Calculated properties

LDA gives Ce2HfO6 (P-3m1) (uniaxial [0001] strain of -2%) a volume of 11.9 Å³ per atom.

r2SCAN+D3(BJ) predicts that 1T-titanium ditelluride (P-3m1) (ε_biax = -1% in the (11-20) plane) has a strain normal to the (11-20) plane of 0.456 %.